ScPSe₂S₂ (P-1)
functional: r2SCAN + spin-orbit coupling
carrier concentration n = p in the undoped material at 900 K: 1.8e+16 per cm³

B19 RhMo (Pmma), at 600 K
functional: r2SCAN meta-GGA
median group velocity vg of the heat carriers in the direction of maximum thermal conductivity: 1.9 km/s
median heat-carrier lifetime in the most thermally conductive direction: 6.0 ps